[LDA on r2SCAN+rVV10 geometries] N in place of O at the 180° domain wall on (010) in polar orthorhombic (Pca21) HfO2, with the tetragonal pattern kept and the polar layers in register, at -2% biaxial strain across the polar axis, charge -1, defect at (0.25, 0.75, 0.25) of the non-polar parent's cell, 3-fold O site, one defect per 52 Å² of wall (remark: not checked against measurements; the wall slides freely from some places; the wall is held partway through a step, so it depends on the defects' spacing; uncorrected for its images' field, which can attract the wall): defect–domain-wall binding energy (positive = attractive) = 0.508 eV
[HSE06 on r2SCAN+rVV10 geometries] Mg in place of Ti at the 180° domain wall on (100) in tetragonal BaTiO3, with a and b clamped to SrTiO3, charge -2, defect at (0.5, 0.5, 0.5) of the non-polar parent's cell, one defect per 65 Å² of wall (remark: not checked against measurements; the defect partly reverses its neighbours; uncorrected for its images' field, which can attract the wall): defect–domain-wall binding energy (positive = attractive) = 0.034 eV, absolute energy difference between the two domains = 0.001 eV
[HSE06 on r2SCAN+rVV10 geometries] Ti-site Ga dopant at a head-to-tail 90° domain wall on the (101) plane of tetragonal PbTiO3, charge -1, defect at (0.5, 0.5, 0.5) of the non-polar parent's cell, one defect per 89 Å² of wall (remark: not checked against measurements; the periodic cell distorts the wall's potential step; uncorrected for its images' field, which can attract the wall): defect–domain-wall binding energy (positive = attractive) = 0.105 eV, absolute energy difference between the two domains = 0.003 eV
[HSE06 on r2SCAN+rVV10 geometries] Gd_Ga at the 180° (21-30) domain wall in wurtzite GaN, an IDB* with a kink every 2½ cells, whose step moves those kinks, charge 0, one defect per 87 Å² of wall (remark: not checked against measurements): defect–domain-wall binding energy (positive = attractive) = 0.128 eV, absolute energy difference between the two domains = 0.000 eV